First-principles data

Compound  Symmetry  Functional  Remark  ΔE$_{mix}$ vs. Pmm2 Hg$_3$Zn$_3$Se$_2$Te$_4$ and Pmm2 Hg$_3$Cd$_3$Se$_2$Te$_4$ [meV atom⁻¹]
Cd$_3$Zn$_3$Hg$_6$Se$_4$Te$_8$  C2  HSE06  doubtful: it includes the strain energy of another functional's geometry  -1.169